First-principles data

Within r2SCAN+D3(BJ), SnGeSi [P3m1] is found to have a N(E) within ~0.4 eV of EF of 0.031 states/eV per atom.
Within PBEsol+D3(BJ), a freestanding sheet of rhombohedral InSbSe₃ [#160] (number of layers: 2) (remark: doubtful) is found to have an electron affinity of 5.32 eV.
Within PBEsol+D3(BJ), rhombohedral CdZnS₂ [#160] is found to have a computed direct band gap of 1.138 eV.
Within optB88-vdW, cubic AlCo₃ [#221] is found to have a mean atomic volume of 11.3 Å³/atom.
Within GGA-PBE, the (11-20) surface of trigonal ScAlN₂ [#156] (6.7-Å-thick slab) is found to have a computed direct band gap of 2.186 eV.
Sc5InN6 [Cmmm] was studied in PET-MAD-S 1.6 (machine-learned potential), where its incompressibility equals 191 GPa.
Within GGA-PBE, the (111) surface of L12-ordered Fe₃Pt (8.6-Å-thick slab) is found to have an avg. NN distance rNN of 2.622 Å, a geometric slab thickness excluding atomic radii of 6.480 Å and a shortest interatomic distance d_min of 2.599 Å.
Within MACE-MPA-0+D3(BJ) (machine-learned potential), orthorhombic Li₄SrCaNb₄O₁₄ [#38] is found to have a highest Gamma-point phonon wavenumber of the calculated cell of 867.8 cm⁻¹.
Within r2SCAN+D3(BJ), a freestanding sheet of monoclinic Sn₃GeS₈ [#10] (number of layers: 2) is found to have a directionally averaged hole effective mass (harmonic mean) of 0.420 m₀.
The (100) surface of LaNiGa2 [Cmmm] (8.5 Å film) was studied in r²SCAN, where its N(E) within ~0.2 eV of EF equals 0.883 states/eV per atom.
trigonal TiSn₂SiO₈ [#156] was studied in MS2 (remark: doubtful: it includes the strain energy of another functional's geometry), where its mixing energy relative to TiSi₃O₈ and TiSn₃O₈ in the P3m1 structure equals 13.42 meV per atom.
Within rev-vdW-DF2, a freestanding sheet of rhombohedral SnSb₂S₂Te₂ [#160] (number of layers: 2) (remark: doubtful) is found to have an ionisation energy of 5.29 eV.